Computed values

| formula | symmetry | case | functional | remark | result | expt. |
|---|---|---|---|---|---|---|
| monoclinic Lu2O3 | C2/m | (100) surface, 11.2 Å film | PBEsol | - | electron affinity 1.98 eV | Lu2O3 (Ia-3): electron affinity 2 eV |
| Nb2WS5Se | #8 | sheet, number of layers: 2 | r2SCAN+D3(BJ) | doubtful | work function 6.15 eV | - |
| MoReS2Te2 | Imm2 | neutral Mo vacancy, 24-atom cell | PBEsol | - | density of states within about 0.4 eV of the Fermi level 0.439 states/eV per atom | - |
| BaGa4 | #139 | point defect La_Ba, 1 out of 5 | PBEsol | - | substitution energy -0.20 eV | - |